Computed values

## the aqueous cleavage of the Si-H bond of Si(SiH3)(CH3)(OH)-H (a cluster model of silicon with carbon) by water, 3 further explicit waters, in pure water, associative path
LC-ωPBE-D3(BJ)/SMD//B3LYP-D4 results
remark: this method missed its lab check
ΔGRC relative to isolated reactants (T = 25 °C): 12.7 kJ/mol
relative Gibbs energy of the intermediate adduct (25 °C, separated reactants taken as zero): 114.7 kJ/mol
ΔG(TS2) vs. separated reactants (Si-H breaks, 2 H transfers, 25 °C): 118.8 kJ/mol
ΔG(separated reactants → product complex) at 25 °C: -68.3 kJ/mol

## amorphous oxide with a metal composition of In:Ga:Zn = 3:2:1, O atom (bonded to 1 In, 1 Ga and 1 Zn; 3.03 Å from the defect) at interstitial H (charge -1; as H on metal; nearest metals In at 1.7 Å, In at 2.0 Å, Ga at 2.6 Å, Ga at 2.7 Å and Ga at 3.5 Å)
LAK on r²SCAN geometries results
remark: such values missed their lab check; a learned potential made the glass; usually not the lowest form at this charge
¹⁷O NMR quadrupolar coupling parameter C_Q: -3.39 MHz

## pristine W(110), bis(ethylcyclopentadienyl)ruthenium adsorbed on a full inhibitor layer of (dimethylamino)trimethylsilane (bound by SiMe3(NMe2) → SiC5H14N* + ½ H2; 2.0 per nm²), 1.48 nm² cell
r²SCAN+rVV10 results
closest approach of the molecule's C to any inhibitor H atom: 2.50 angstrom
height of the precursor's Ru relative to the undisturbed layer's topmost non-H atom: 2.6 angstrom
net molecular charge in the adsorbed state (Bader partitioning): 0.00 e

## SiO2 cluster model Si(OH)3-OSiH3 in the intermediate state of its Si–O bond-breaking reaction with OH⁻ in water, 3 further explicit waters, etchant at 1 mol/L, associative path; at this point: adduct
B3LYP-D4/C-PCM results
Si–O(leaving group) distance: 1.771 angstrom

## e + IrBr2 → Br + IrBr+ + 2e (dissociative ionization, gas phase)
r²SCAN-D4//ωB97X-D3(BJ) results
remark: not checked against measurements
0 K thermochemical threshold energy: 12.46 eV

## IrH_ad → Ir_ad + H_ad on IrAl (110) (Al/Ir termination)
optB88-vdW//rev-vdW-DF2 results
remark: the same calculation in rev-vdW-DF2 missed its lab check
forward activation barrier from the adsorbed reactant: 0.05 eV

## 4H-SiC (space group P63mc), Si on C's site next to interstitial F, 4H polytype, charge +1, Cs symmetry, local vibrational mode: the 2nd highest of 2, in a phonon gap
r²SCAN results
KE(defect Si)/KE(mode): 0.29
modal kinetic energy fraction (one Si at 2.16 Å from the defect Si): 0.15
kinetic energy distribution (KED) fraction for one carbon atom in the vicinity of the defect: 0.15
fraction of the mode's kinetic energy on one Si atom 2.11 Å from the defect Si (larger fraction of 2 such atoms): 0.07
KE(defect F)/KE(mode): 0.06
fractional contribution to the mode kinetic energy from the lesser contributor of 2 silicon atoms 2.11 Å from the defect's silicon: 0.05

## gaseous SnO⁻, doublet, anion of: tin monoxide
ωB97X-D3(BJ) results
zero-point energy: 0.048 eV
harmonic frequency: 773 cm-1